First-principles data

bixbyite indium sesquioxide, arsenic-on-oxygen substitution (As(O)), charge +1, atom: In with 4 O at 2.08 to 2.18 Å and 1 As at 2.40 Å, 2.4 Å from the defect / PBEsol ΔSCF on r2SCAN geometries (remark: such values missed their lab check, which had only other elements) / core-level In 3d binding-energy shift (relative to the same site in the perfect crystal): 0.34 eV / core-level In 3d binding-energy shift (relative to the mean over In's sites in the perfect crystal): 0.35 eV